{"formula": "Cd", "sg": "P63/mmc", "case": "cleavage on the (0001) plane, cut between atomic planes 2.90 Å apart", "xc": "RPBE on rescaled r²SCAN geometries", "remark": "not checked against measurements", "relaxed work of separation W_sep in the 1×1 surface cell (both surfaces combined) [J m-2]": 0.273, "ideal work of separation W_sep to create two unrelaxed surfaces [J m-2]": 0.272, "rigid-block cohesive strength estimated at the separation of maximum traction in r2SCAN [GPa]": 2.03}